compound  space group  case  functional  remark  result
HfZrMnFe  F-43m  -  r²SCAN  doubtful: the cell may not be fully relaxed  mean density of states in a window of roughly ±0.4 eV centred on EF 1.041 states/eV per atom; spin polarisation in the vicinity of the Fermi level -41.99 %; max. atomic spin moment ms 2.557 μ_B
Nb2TiSiC4  P3m1  neutral Nb vacancy (site 1 of 2), 32-atom cell  GGA-PBEsol  -  mean density of states in a window of roughly ±0.4 eV centred on EF 0.276 states/eV per atom
Y2Ni4Ga3Si  P-4m2  neutral vacant Y site (VY), 30-atom supercell  GGA-PBEsol  -  mean density of states in a window of roughly ±0.4 eV centred on EF 0.631 states/eV per atom
Hf2Pd9Sn  P4/mmm  -  HSE  -  mean density of states in a window of roughly ±0.4 eV centred on EF 0.129 states/eV per atom
Ni2Al9  P21/c  neutral vacant Ni site (VNi), 44-atom supercell  r2SCAN+rVV10  -  mean density of states in a window of roughly ±0.4 eV centred on EF 0.317 states/eV per atom
Pd5Zn2Si  Pbam  Cu incorporated on the Zn sublattice (CuZn), 1 of 8 replaced  GGA-PBEsol  -  mean density of states in a window of roughly ±0.4 eV centred on EF 0.280 states/eV per atom
NiCu2Al2  R3m  Sn incorporated on the Al sublattice (SnAl) (next to 6 Al and 6 Cu), 1 of 14 replaced  HSE12s  -  mean density of states in a window of roughly ±0.4 eV centred on EF 0.292 states/eV per atom
TiCrAl6  P4/mmm  -  HSE  -  mean density of states in a window of roughly ±0.4 eV centred on EF 0.277 states/eV per atom; spin polarisation in the vicinity of the Fermi level -33.09 %; max. atomic spin moment ms 3.273 μ_B
Mg2InBi  P4/mmm  Sn incorporated on the Bi sublattice (SnBi), 1 of 8 replaced  HSE  -  mean density of states in a window of roughly ±0.4 eV centred on EF 0.335 states/eV per atom
YRh2NiB  P2/m  -  HSE12  -  mean density of states in a window of roughly ±0.4 eV centred on EF 0.066 states/eV per atom
Nb2Rh9Zn  P4/mmm  neutral Nb-on-Zn antisite (NbZn), 48-atom supercell  r²SCAN  -  mean density of states in a window of roughly ±0.4 eV centred on EF 0.742 states/eV per atom
B20 nickel monosilicide  P213  Bi incorporated on the Ni sublattice (BiNi), 1 of 16 replaced  HSE12s  doubtful: the average over energy may be far from the value at the Fermi level itself, and can even change the other way  mean density of states in a window of roughly ±0.4 eV centred on EF 0.286 states/eV per atom
MnFe5Pd2  Pmmm  neutral vacant Pd site (VPd), 32-atom supercell  r²SCAN  -  mean density of states in a window of roughly ±0.4 eV centred on EF 0.661 states/eV per atom; spin polarisation in the vicinity of the Fermi level -59.28 %; total spin moment ms of the cell 76.71 μ_B; max. atomic spin moment ms 3.936 μ_B
NbWV2S8  P3m1  -  r2SCAN+D3(BJ)  -  mean density of states in a window of roughly ±0.4 eV centred on EF 0.255 states/eV per atom; spin polarisation in the vicinity of the Fermi level -40.06 %; max. atomic spin moment ms 0.976 μ_B
HfAuCu4  F-43m  -  HSE  -  mean density of states in a window of roughly ±0.4 eV centred on EF 0.341 states/eV per atom
PdPt5AlIn  Immm  -  HSE  -  mean density of states in a window of roughly ±0.4 eV centred on EF 0.543 states/eV per atom; arithmetic mean of the Voigt and Reuss shear moduli 76.35 GPa; Hill Young's modulus EH 205.5 GPa; mixing enthalpy with respect to Fm-3m Pd6AlIn and Fm-3m Pt6AlIn -0.042 meV per atom; VRH Poisson's ratio 0.346; longitudinal wave speed cL in a polycrystal 4.419 km/s